Q: What does DFT (r2SCAN) give for substitutional Pt on the Ti site at the Ti3SiC2(0001)/4H-SiC(0001) interface (3.05 x 10^14 cm^-2) (remark: an idealized interface; this method failed its lab check on Si and Ge)?
A: The energy on the Ti site in the first atomic layer of Ti3SiC2 relative to the main interface site is 0.00 eV and the relative energy (Ti site in bulk-like Ti3SiC2 vs. main interface site) is -0.29 eV.

Task: estimate the DFT (r2SCAN) result for a-SiO2/largely crystalline HfO2 with a layer of (Zr,Dy)Ox, Zr:Dy = 75:25 (remark: a learned potential made the glass).
Answer: threshold-voltage change (ΔVTH) -0.199 V, thickness increment Δt 2.628 Å and energy relative to the crystalline oxide, normalised per cation 0.286 eV

Q: What does r2SCAN+rVV10 give for Pnma SnSe(100) on Pnma SrCaSi(001)?
A: The separation work is 0.98 J/m2, the shortest nearest-neighbor distance across the interface is 2.57 Å and the interface dipole Δ is 1.30 eV.

Q: What does r2SCAN+rVV10 give for Hf (0001) on SiC (11−20) (4H structure)?
A: The separation between the metal and substrate slabs is 1.96 Å.

Task: estimate the r2SCAN+rVV10 with HSE06 band edges result for an IrO2 (110) contact to single-layer HfSe2 (remark: this method failed a lab check: a barrier's change between two contacts, against spectra).
Answer: n-type SBH 0.867 eV and p-type SBH 0.269 eV

Q: What does DFT (r2SCAN) give for a crystalline Au3W gate electrode on a-Al2O3, with 2 interfacial O atoms per nm² (remark: a learned potential made the glass)?
A: The vacuum work function of the separated metal slab is 5.422 eV and the rigid work of separation is 1.677 J/m2.

Q: What does r2SCAN+rVV10 give for a film of AlInP2 (100) (P-4m2) [zincblende (110)] on Si (100) (Fd-3m)?
A: The shortest nearest-neighbor distance across the interface is 2.20 Å.

Task: estimate the r2SCAN+rVV10 result for a film of C (100) (Fd-3m) on Cs2Se3 (010) (Cmc2_1).
Answer: separation work 0.35 J/m2, shortest nearest-neighbor distance across the interface 3.21 Å and interface dipole Δ 1.57 eV

Q: What does r2SCAN+rVV10 with HSE06 band edges give for Cmcm V2B3(010) on Fm-3m NaH(100) (remark: this method failed a lab check: a barrier's change between two metals on one substrate)?
A: The n-type SBH is 1.29 eV and the p-type SBH is 3.60 eV.

Q: What does HSE06 with spin–orbit coupling give for an AlGaAs (Al fraction 0.375)/GaAsP (P fraction 0.3125) heterostructure (substrate: GaAs(001))?
A: The conduction-band edge of GaAs0.6875P0.3125 above that of Al0.375Ga0.625As is -0.129 eV, the valence-band edge of Al0.375Ga0.625As above that of GaAs0.6875P0.3125 is -0.133 eV, the calculated energy gap of Al0.375Ga0.625As is 1.812 eV and the calculated energy gap of GaAs0.6875P0.3125 is 1.550 eV.

Q: What does DFT (r2SCAN) give for ZrC on AlP(110)?
A: The interface energy E_int is 1.23 J/m2.

Q: What does DFT (r2SCAN) give for TiN(001) film on Si(001) substrate, W on the Ti site at the interface (1.35 x 10^14 cm^-2) (remark: an idealized interface; this method failed its lab check)?
A: The change in n-type Schottky barrier height (doped − undoped) is -0.02 eV.